At the MACE-MPA-0+D3(BJ) (machine-learned potential) level, NaLaZr2O6 (Imm2) shows a relative total energy (I$\bar{4}$2m phase taken as zero) of -20.05 meV atom⁻¹. According to revPBE, Zr$_2$SrBaO$_6$ (No. 123) (remark: doubtful: it includes the strain energy of another functional's geometry) has a relative total energy (I$\bar{4}$2m phase taken as zero) of 3.61 meV atom⁻¹. According to DFT-LDA, PbSrSn2O6 (Fm-3m) (remark: doubtful: it includes the strain energy of another functional's geometry) has a relative total energy (I$\bar{4}$2m phase taken as zero) of 47.35 meV atom⁻¹.